Ba3Cu3Sc3InO12 (I222); r²SCAN+U; mean Bader charge (Ba) 1.57 e; mean Bader charge (Cu) 1.02 e; mean Bader charge (Sc) 2.08 e; mean Bader charge (In) 1.94 e; mean Bader charge (O) -1.33 e
tetragonal Ti3Co4Sn (P4/mmm); DFT-r2SCAN; reflectance (450 nm) 55 %; reflectance (550 nm) 55 %; reflectance (633 nm) 54 %; reflectance (650 nm) 53 %